Formula & Symmetry & Case & measured & Method & Remark & Result \\
\hline
WZrS4 & #187 & +3% isotropic strain within the (0001) plane & - & GFN1-xTB (tight binding) & doubtful: it relaxed to a cell whose proportions differ from the given one's by over 8% & near-Fermi-level density of states (DOS, window half-width ≈ 0.2 eV) 0.210 states/eV per atom; E_strained − E_unstrained 19.64 meV/atom; ⟨σ∥⟩ (tension positive) 5.264 GPa \\
MgZnO2 & #156 & -0.8% isotropic strain within the (0001) plane & - & PBE & - & effective mass of electrons 0.26 mₑ \\
W2MoSi6 & #21 & -3% isotropic strain within the (010) plane & - & PBEsol & - & computed band gap Eg 0.00 eV \\
Hf3ZrS8 & C2/m & +2% uniaxial strain along [001] & - & rev-vdW-DF2 & doubtful & effective mass of electrons 0.56 mₑ \\
In2TeSe & - & sheet, +2% biaxial strain in its plane & - & PBE+D3(BJ) & without LO-TO splitting & highest-frequency Γ mode without LO–TO splitting 209 cm^-1 \\
Sn4Se3S5 & Cm & +2.25% biaxial strain in the (001) plane, other dimensions held & - & PET-MAD-S 1.6+D3(BJ) (machine-learned potential) & - & E_strained − E_unstrained 11.77 meV/atom; ⟨σ∥⟩ (tension positive) 3.313 GPa \\
MgGeNP & #156 & uniaxial [11-20] strain of +1% & - & PET-OMAD-S+D3(BJ) (machine-learned potential) & - & volume 16.3 Å³ per atom \\
LuNi5 & #191 & -1.2% isotropic strain within the (11-20) plane & - & revPBE & - & near-Fermi-level density of states (DOS, window half-width ≈ 0.2 eV) 1.035 states/eV per atom; spin polarisation in the vicinity of the Fermi level -14.85 %; largest local spin magnetic moment μ_spin 0.318 Bohr magnetons \\
diamond-cubic Ge & - & - & bulk modulus = 77 GPa (298 K) & rev-vdW-DF2 & - & bulk modulus B 60 GPa \\
SnSe & - & 2D form & - & PW91 & - & IP 4.46 eV \\
Fe5Pt3 & Im-3m & - & - & MACE-MPA-0 (machine-learned potential) & - & volume 13.8 Å³ per atom \\
SnSi5C6 & Cm & +2.4% biaxial strain in the (001) plane & - & GFN1-xTB (tight binding) & - & volume 11.9 Å³ per atom \\
Ag2LiScCl6 & #225 & at 3 GPa & - & PBE & - & volume 22.0 Å³ per atom \\
MoReS3Se & #156 & - & - & PBE & - & near-Fermi-level density of states (DOS, window half-width ≈ 0.2 eV) 0.499 states/eV per atom; spin polarisation in the vicinity of the Fermi level 16.63 %; largest local spin magnetic moment μ_spin 0.392 Bohr magnetons \\
Ti3PtSi4 & #6 & +3% isotropic strain within the (001) plane & - & PBE & - & volume 15.2 Å³ per atom \\
Sr3NBi & #221 & - & - & PET-OMAD-S (machine-learned potential) & without LO-TO splitting & highest-frequency Γ mode without LO–TO splitting 243 cm^-1 \\
TiGaO3 & #161 & constrained to the TiInO3 lattice & - & PBEsol & - & near-Fermi-level density of states (DOS, window half-width ≈ 0.2 eV) 0.448 states/eV per atom; spin polarisation in the vicinity of the Fermi level 61.12 %; largest local spin magnetic moment μ_spin 0.527 Bohr magnetons \\
InGa2N3 & #20 & - & - & MACE-MPA-0 (machine-learned potential) & - & formation energy -0.31 eV/atom \\
MnTe & #225 & - & MnTe (hexagonal, P63/mmc): Debye temperature = 160 K & PBEsol & - & θD from elastic constants 256.3 K \\
MoSe2 & - & 2D form, uniaxially strained by -0.5% along a shortest lattice vector & - & PBE & - & mean nearest-neighbour (NN) spacing 2.538 Å; distance between the outermost atomic planes 3.344 Å; shortest center-to-vertex distance in the Se coordination polyhedron 2.538 Å; longest Se–neighbour distance in the first coordination sphere 2.542 Å; in-plane strain perpendicular to the loading direction 0.113 % \\
CrSbS3 & - & 2D form & - & LDA & doubtful & work function 5.24 eV \\
Fe2CoNi & #51 & +1% isotropic strain within the (010) plane & - & PBEsol & - & volume 10.8 Å³ per atom \\
CSi5N8 & #82 & under uniaxial strain of -1.5% in the [001] direction, other dimensions fixed & - & LDA & - & computed direct band gap 2.518 eV \\
H2MnFeO4 & #26 & - & - & SevenNet-0 (machine-learned potential) & - & volume 8.9 Å³ per atom \\